Relaxed structures from a DFT study of interstitial P in Zn2SnO4 (P4122)

They can include metastable forms and reference structures, such as a clean host or a free molecule. Learned potentials proposed many of the starting structures, and made any amorphous part.

A periodic cell (O64PSn16Zn32, charge -1), relaxed in HSE06 with forces of up to 0.32 eV/Å left:
113
Lattice="6.133 6.133 -8.6148 6.133 -6.133 -8.6148 -6.133 6.133 -8.6148" pbc="T T T"
Zn 4.744 6.143 -23.693
O 6.078 4.586 -23.596
O 4.444 6.014 -21.676
O 4.526 3.185 -21.629
O 7.798 3.141 -21.453
Zn 6.101 4.781 -21.452
Zn 3.89 7.725 -20.842
O 6.169 4.328 -19.508
O 2.924 4.55 -19.496
Sn 7.605 2.998 -19.412
O 6.228 1.532 -19.325
O 2.933 1.585 -19.279
O 9.121 1.56 -19.28
O 2.726 7.668 -19.285
Zn 4.633 4.613 -18.339
O 1.575 0.078 -17.276
O 7.743 0.075 -17.262
Zn 6.124 1.345 -17.255
O 1.592 2.938 -17.305
O 7.743 2.915 -17.343
O 1.557 6.215 -17.26
O 1.59 9.087 -17.313
O 4.558 0.039 -17.215
Zn 0.041 1.407 -17.181
Sn 3.086 1.437 -17.205
Sn 9.212 1.449 -17.213
O 4.566 2.935 -17.166
Zn 0.024 7.542 -17.216
Sn 3.071 7.565 -17.244
O 10.719 0.099 -17.144
O 4.464 6.13 -17.073
Zn 7.699 4.517 -16.133
Zn 1.586 4.588 -16.132
O 3.274 1.563 -15.189
O 6.07 1.571 -15.162
O 9.319 1.637 -15.164
O 3.222 7.747 -15.19
Zn 4.706 0.021 -15.085
O -0.115 1.616 -15.105
Sn -1.449 3.143 -15.123
Sn 4.678 3.056 -15.101
Zn 4.725 6.121 -15.063
Zn -1.375 6.17 -15.073
O -0.054 7.735 -15.127
Sn -1.411 9.225 -15.053
O 6.069 4.539 -15.029
O -0.063 4.611 -15.039
O 3.237 4.576 -14.997
Zn 7.636 1.558 -14.042
Zn 1.588 7.71 -14.04
Zn 1.018 1.572 -13.477
O 4.599 -2.948 -13.054
O -1.674 3.308 -13.124
Sn 3.102 -1.503 -12.957
O 4.567 -0.094 -12.965
O 4.587 3.228 -13.025
O -1.57 6.105 -12.976
O 4.611 6.093 -12.982
Sn 9.148 -1.5 -12.949
Zn 6.126 -1.387 -12.938
O 7.698 -0.065 -12.891
O 1.646 3.408 -12.884
Sn 3.117 4.747 -12.945
Zn 6.144 4.732 -12.949
Zn 0.051 4.851 -12.927
O 1.646 6.142 -12.887
O 7.681 -2.951 -12.822
O 1.622 -0.196 -12.815
O 7.734 3.191 -12.823
Zn 4.551 1.566 -11.881
Zn -1.528 7.706 -11.813
P -0.21 1.772 -11.4
O 3.004 -1.661 -10.86
O -3.219 4.546 -10.881
O 6.212 -1.575 -10.822
Zn 7.441 0.011 -10.759
Sn 7.514 3.103 -10.752
O 3.014 4.601 -10.848
O 6.197 4.612 -10.824
O 0.117 4.764 -10.828
Zn 1.464 6.195 -10.791
O 6.222 -4.543 -10.693
Sn 7.593 -3.058 -10.74
Zn 1.719 -0.133 -10.683
O 6.139 1.615 -10.715
Sn 1.502 3.226 -10.732
O 2.965 1.588 -10.642
O -0.025 0.592 -10.324
Zn -1.517 4.547 -9.759
Zn 4.618 -1.53 -9.666
Zn 4.614 4.615 -9.653
O 1.615 2.927 -8.675
O 4.608 0.101 -8.563
Sn 3.117 1.478 -8.59
O -1.561 2.892 -8.568
O 4.559 -3.185 -8.538
O 1.733 0.028 -8.543
Zn 0.073 1.206 -8.474
O 4.585 2.97 -8.5
Zn -4.573 4.603 -7.517
Zn 1.554 4.584 -7.54
O -0.053 1.565 -6.504
O 3.24 1.609 -6.534
Sn -1.417 3.069 -6.518
O 3.196 -1.514 -6.399
O -2.907 4.53 -6.397
O 3.184 4.516 -6.39
O -0.075 4.573 -6.429
Zn 1.581 1.559 -5.397
Sn 3.053 -1.378 -4.33
O 1.554 -0.049 -4.26
Zn -1.505 1.573 -3.233
Zn 1.406 0.023 -2.139

A periodic cell (O64PSn16Zn32, charge +1), relaxed in r2SCAN with forces of up to 0.13 eV/Å left:
113
Lattice="6.133 6.133 -8.6148 6.133 -6.133 -8.6148 -6.133 6.133 -8.6148" pbc="T T T"
Zn 4.781 6.138 -23.647
O 4.553 3.207 -21.565
O 4.552 6.061 -21.593
Zn 6.134 4.772 -21.531
O 7.693 3.248 -21.445
Zn 4.519 7.669 -20.47
O 2.901 4.547 -19.456
Sn 7.574 3.142 -19.368
O 6.177 4.597 -19.413
O 2.898 1.569 -19.29
O 6.141 1.653 -19.332
O 9.109 1.797 -19.285
O 2.904 7.693 -19.302
Zn 4.544 4.59 -18.306
O 1.575 0.051 -17.264
Zn 6.039 1.527 -17.273
Sn 9.272 1.457 -17.289
O 7.653 2.804 -17.289
O 1.557 2.924 -17.326
O 1.559 6.202 -17.294
O 1.562 9.074 -17.316
O 4.61 0.104 -17.194
Sn 3.052 1.434 -17.223
Zn 0.066 1.466 -17.174
O 4.543 6.198 -17.172
Zn -0.008 7.466 -17.2
Sn 3.055 7.591 -17.236
O 10.839 0.174 -17.074
O 4.519 2.948 -17.143
Zn 1.501 4.585 -16.195
Zn 7.675 4.51 -16.122
O 9.283 1.538 -15.217
O 3.194 1.581 -15.153
O 6.067 1.558 -15.173
O 3.182 7.741 -15.178
Zn 4.738 0.015 -15.076
O -0.059 1.595 -15.062
Sn -1.489 3.039 -15.077
Sn 4.678 3.056 -15.051
O -0.099 4.519 -15.051
O 3.174 4.532 -15.088
Zn -1.379 6.101 -15.057
Zn 4.778 6.127 -15.122
O -0.067 7.653 -15.081
O 3.203 -1.546 -14.988
O 6.037 -1.549 -14.996
O 6.056 4.534 -15.023
Sn -1.429 9.13 -14.992
O -0.077 10.668 -15.031
Zn 1.56 7.794 -14.053
Zn 1.563 1.598 -13.961
Zn 7.666 1.553 -14.004
Sn 3.001 4.783 -13.08
O 1.432 6.076 -13.127
O 4.557 6.113 -13.117
O 4.53 -2.901 -13.002
O 4.553 -0.013 -12.972
O -1.636 3.168 -13.013
O 4.479 3.263 -12.98
Zn -0.068 4.641 -13.008
O -1.603 6.051 -12.968
O 7.703 -2.934 -12.851
Sn 3.062 -1.393 -12.918
Zn 6.101 -1.357 -12.9
Sn 9.185 -1.44 -12.901
O 7.69 -0.063 -12.877
O 1.549 -0.03 -12.864
Zn 6.074 4.767 -12.9
O 7.663 3.193 -12.844
O 1.59 3.262 -12.773
Zn -1.653 7.677 -11.869
Zn 4.562 7.668 -11.882
Zn 4.516 1.585 -11.802
O 3 5.515 -11.154
Zn 1.021 6.26 -11.195
O -3.243 4.543 -10.854
O -0.09 4.613 -10.91
Sn 7.534 -3.077 -10.791
O 6.177 -1.566 -10.829
O 2.91 -1.5 -10.847
Zn 1.388 0.023 -10.762
Zn 7.481 0 -10.769
Sn 7.553 3.04 -10.778
O 6.206 4.561 -10.781
O 6.171 -4.576 -10.724
O -0.019 1.527 -10.695
O 6.163 1.562 -10.717
Sn 1.261 3.037 -10.698
O 2.882 1.578 -10.627
P 2.818 4.699 -9.816
Zn 4.564 -1.555 -9.709
Zn -1.632 4.595 -9.682
Zn 5.01 4.521 -9.285
O 1.938 5.757 -8.897
O 1.557 -0.038 -8.652
Sn 3.052 1.354 -8.567
O 4.548 -3.166 -8.523
O 4.558 0.002 -8.529
Zn 0.003 1.289 -8.54
O 1.479 2.724 -8.495
O -1.595 2.954 -8.527
O 4.647 2.769 -8.415
Zn -4.564 4.569 -7.513
Zn 1.537 4.287 -7.306
O 3.196 1.52 -6.487
O -0.09 1.575 -6.469
Sn -1.464 3.069 -6.452
O 3.166 -1.614 -6.362
O 3.22 4.505 -6.35
Zn 1.532 1.524 -5.364
Sn 3.021 -1.445 -4.301
O 1.52 -0.079 -4.234
Zn 1.362 0.002 -2.139
